We ran LAK on r²SCAN geometries on an O atom (bonded to 1 In, 1 Ga and 2 Zn; 3.71 Å from the defect) at interstitial H (charge -1; as H on metal; nearest metals Zn at 1.7 Å, In at 2.0 Å, Ga at 2.4 Å, Zn at 3.0 Å and Ga at 3.1 Å) in InGaZnO4 (amorphous, quench rate = 3 K/ps) (remark: such values missed their lab check; a learned potential made the glass; usually not the lowest form at this charge) and found that its ¹⁷O C_Q is -3.83 MHz.

When an O atom (bonded to 2 In and 1 Zn at 1.93 to 2.21 Å) in a-InGaZnO (In:Ga:Zn = 2:1:1) (non-defective cell, melt-quench realization 3) is calculated with HSE06 on r²SCAN geometries (remark: such values missed their lab check; a learned potential made the glass), the ¹⁷O C_Q is 2.06 MHz.